{"compound": "isolated Pt adatom at the B-type step (triangular microfacet) on Ir(111)", "method": "transition-state theory on PBEsol with r2SCAN+rVV10's prefactor", "remark": "the same calculation in r2SCAN+rVV10 missed its lab check on barriers", "rate per path of descending the step by a hop (25 °C) [s⁻¹]": 41000, "rate per path of descending the step by a hop (100 °C) [s⁻¹]": 1.4e+06, "rate per path of descending the step by a hop (250 °C) [s⁻¹]": 7.3e+07, "rate per path of descending the step by a hop (400 °C) [s⁻¹]": 6.7e+08}